{"formula": "PbSe", "sg": "I4/mmm", "experimental value": "PbSe (Fm-3m): refractive index 4.75 (at 10000 nm, 300 K), refractive index 4.59 (at 3000 nm, average of several specimens, reflection)", "xc": "r2SCAN+rVV10 shifted to the HSE06 gap", "n⊥c (λ = 589 nm)": 5.25, "index of refraction for c-polarized light (589 nm)": 3.66}
{"formula": "Nb6LaK2Cl18", "sg": "R-3", "xc": "r2SCAN shifted to the HSE06 gap", "n⊥c (λ = 589 nm)": 1.06, "index of refraction for c-polarized light (589 nm)": 4.00}
{"formula": "Na2CaNpO4", "sg": "P2/m", "xc": "r2SCAN shifted to the HSE06 gap", "n (λ = 589 nm, E at 37° to a)": 1.77, "n (λ = 589 nm, E at 17° to c)": 1.89, "refractive index for 589 nm light polarised parallel to the b-axis": 1.93}
{"formula": "Tl3FrBr8", "sg": "P-3m1", "xc": "r2SCAN+rVV10 shifted to the HSE06 gap", "n⊥c (λ = 589 nm)": 2.00, "index of refraction for c-polarized light (589 nm)": 2.10}
{"formula": "VTiMg14O16", "sg": "Pmmm", "xc": "r2SCAN+U shifted to the HSE06 gap", "refractive index at 589 nm for light polarized along a": 1.83, "refractive index for 589 nm light polarised parallel to the b-axis": 1.80, "index of refraction for c-polarized light (589 nm)": 1.84}
{"formula": "VScMgO4", "sg": "C2/m", "xc": "r2SCAN+U shifted to the HSE06 gap", "n (λ = 589 nm, E at 46° to c)": 1.96, "n (λ = 589 nm, E at 11° to a)": 1.96, "refractive index for 589 nm light polarised parallel to the b-axis": 2.13}
{"formula": "C14H11Br2N3O2", "sg": "P-1", "xc": "r2SCAN+rVV10 shifted to the HSE06 gap", "n (λ = 589 nm, E at 26° to a)": 1.66, "refractive index at 589 nm for light polarized at 49° to b": 1.91, "n (λ = 589 nm, E at 33° to c)": 2.07}
{"formula": "IrF5", "sg": "C2/c", "xc": "r2SCAN+rVV10 shifted to the HSE06 gap", "n (λ = 589 nm, E at 39° to a)": 1.80, "refractive index for 589 nm light polarised parallel to the b-axis": 1.92, "n (λ = 589 nm, E at 17° to c)": 2.27}